Formula	System	Theory	Remark	Result
a-InGaZnO₄	metal with a share of the trapped electrons at an O vacancy holding one H (charge -1; with two electrons trapped on metals)	HSE06 on r²SCAN geometries	such values missed their lab check; a learned potential made the glass; some sites may ionize in a larger cell; some sites include a lasting rearrangement of the glass; most sites are probably less stable than at charge +1	mean magnitude of the nuclear quadrupole coupling constant C_Q of ⁶⁷Zn over the 5 sites bonded to 4 O 13.9 MHz
amorphous In-Ga-Zn oxide (In:Ga:Zn = 1:3:2)	nearest metal to an H on metal at an O vacancy holding one H (charge -1; with two electrons trapped on metals)	r2SCAN meta-GGA	such values missed their lab check; a learned potential made the glass; some sites may ionize in a larger cell; some sites aren't minima in HSE06; some sites include a lasting rearrangement of the glass; most sites are probably less stable than at charge +1	average absolute value of e²qQ/h (C_Q) for ⁶⁷Zn at 9 such sites occupied by zinc 25.8 MHz; lower end of the range of ⁶⁷Zn C_Q magnitudes across 9 sites occupied by zinc 11.2 MHz; upper end of the range of ⁶⁷Zn C_Q magnitudes across 9 sites occupied by zinc 39.5 MHz; 1σ dispersion in the magnitude of C_Q (e²qQ/h) for ⁶⁷Zn over 9 zinc sites 7.9 MHz
amorphous indium gallium zinc oxide with an atomic ratio of In:Ga:Zn = 1:3:6	metal atom (of those within 4 Å) whose 1s level changes most at interstitial H (charge +1)	HSE06 on r²SCAN geometries	such values missed their lab check; a learned potential made the glass; some sites aren't minima in HSE06; some sites include a lasting rearrangement of the glass	mean magnitude of the nuclear quadrupole coupling constant C_Q of ⁶⁷Zn over the 3 sites bonded to 5 O 15.9 MHz
amorphous ternary oxide containing gallium and zinc in a mole ratio of 1 to 1	nearest metal to an H on metal at an O vacancy holding two H (charge 0)	LAK on r²SCAN geometries	such values missed their lab check; a learned potential made the glass; some sites include a lasting rearrangement of the glass	average absolute value of e²qQ/h (C_Q) for ⁶⁷Zn at 7 such sites occupied by zinc 19.8 MHz; lower end of the range of ⁶⁷Zn C_Q magnitudes across 7 sites occupied by zinc 11.3 MHz; upper end of the range of ⁶⁷Zn C_Q magnitudes across 7 sites occupied by zinc 31.0 MHz; 1σ dispersion in the magnitude of C_Q (e²qQ/h) for ⁶⁷Zn over 7 zinc sites 6.1 MHz; mean absolute ⁷¹Ga quadrupolar coupling constant C_Q over 9 sites where that atom is Ga 19.9 MHz; smallest magnitude of the ⁷¹Ga quadrupole coupling constant C_Q over 9 sites where the metal is Ga 8.8 MHz
amorphous ternary oxide containing indium and zinc in a mole ratio of 1 to 3	nearest metal to an H on metal at an O vacancy holding two H (charge 0)	LAK on r²SCAN geometries	such values missed their lab check; a learned potential made the glass; some sites include a lasting rearrangement of the glass	average absolute value of e²qQ/h (C_Q) for ⁶⁷Zn at 11 such sites occupied by zinc 18.1 MHz; lower end of the range of ⁶⁷Zn C_Q magnitudes across 11 sites occupied by zinc 8.4 MHz; upper end of the range of ⁶⁷Zn C_Q magnitudes across 11 sites occupied by zinc 31.0 MHz; 1σ dispersion in the magnitude of C_Q (e²qQ/h) for ⁶⁷Zn over 11 zinc sites 5.8 MHz
amorphous In-Zn oxide (In:Zn = 1:5)	nearest metal to an H on metal at an O vacancy holding one H (charge +1)	HSE06 on r²SCAN geometries	such values missed their lab check; a learned potential made the glass; some sites include a lasting rearrangement of the glass	average absolute value of e²qQ/h (C_Q) for ⁶⁷Zn at 18 such sites occupied by zinc 16.6 MHz; lower end of the range of ⁶⁷Zn C_Q magnitudes across 18 sites occupied by zinc 7.6 MHz; upper end of the range of ⁶⁷Zn C_Q magnitudes across 18 sites occupied by zinc 27.1 MHz; 1σ dispersion in the magnitude of C_Q (e²qQ/h) for ⁶⁷Zn over 18 zinc sites 5.2 MHz
amorphous ternary oxide containing indium and zinc in a mole ratio of 1 to 2	nearest metal to an H on metal at an O vacancy holding one H (charge -1; with two electrons trapped on metals)	LAK on r²SCAN geometries	such values missed their lab check; a learned potential made the glass; most sites may ionize in a larger cell; some sites include a lasting rearrangement of the glass; most sites are probably less stable than at charge +1	average absolute value of e²qQ/h (C_Q) for ⁶⁷Zn at 23 such sites occupied by zinc 16.8 MHz; lower end of the range of ⁶⁷Zn C_Q magnitudes across 23 sites occupied by zinc 8.9 MHz; upper end of the range of ⁶⁷Zn C_Q magnitudes across 23 sites occupied by zinc 24.5 MHz; 1σ dispersion in the magnitude of C_Q (e²qQ/h) for ⁶⁷Zn over 23 zinc sites 4.2 MHz; mean magnitude of the nuclear quadrupole coupling constant C_Q of ⁶⁷Zn over the 17 sites bonded to 3 O and 1 H 17.7 MHz; mean magnitude of the nuclear quadrupole coupling constant C_Q of ⁶⁷Zn over the 6 sites bonded to 4 O and 1 H 14.1 MHz
amorphous In-Ga-Zn oxide (In:Ga:Zn = 2:1:1)	nearest metal to an H on metal at an O vacancy holding one H (charge +1)	HSE06 on r²SCAN geometries	such values missed their lab check; a learned potential made the glass; some sites include a lasting rearrangement of the glass	average absolute value of e²qQ/h (C_Q) for ⁶⁷Zn at 7 such sites occupied by zinc 21.8 MHz; lower end of the range of ⁶⁷Zn C_Q magnitudes across 7 sites occupied by zinc 16.3 MHz; upper end of the range of ⁶⁷Zn C_Q magnitudes across 7 sites occupied by zinc 33.2 MHz; 1σ dispersion in the magnitude of C_Q (e²qQ/h) for ⁶⁷Zn over 7 zinc sites 5.5 MHz; mean magnitude of the nuclear quadrupole coupling constant C_Q of ⁶⁷Zn over the 4 sites bonded to 3 O and 1 H 18.6 MHz; mean magnitude of the nuclear quadrupole coupling constant C_Q of ⁶⁷Zn over the 3 sites bonded to 4 O and 1 H 26.1 MHz